crystalline Zr<sub>3</sub>HfC<sub>4</sub>/a-ZrO<sub>2</sub> gate stack, interfacial oxygen 2 nm⁻² by r²SCAN with HSE06 band edges (remark: a learned potential made the glass; doubtful) -> Φ<sub>Bp</sub> 4.289 eV
Cd<sub>3</sub>Mg/a-ZrO<sub>2</sub> gate stack by r²SCAN with HSE06 band edges (remark: a learned potential made the glass; doubtful) -> Φ<sub>Bp</sub> 4.268 eV
Hf<sub>3</sub>W/a-Al<sub>2</sub>O<sub>3</sub> gate stack by r²SCAN (remark: a learned potential made the glass; this method failed a lab check: effective work function on HfO₂) -> effective workfunction Φ<sub>eff</sub> 3.544 eV
Ba<sub>3</sub>Mo/a-ZrO<sub>2</sub> gate stack by r²SCAN (remark: a learned potential made the glass; this method failed a lab check: effective work function on HfO₂) -> effective workfunction Φ<sub>eff</sub> 3.555 eV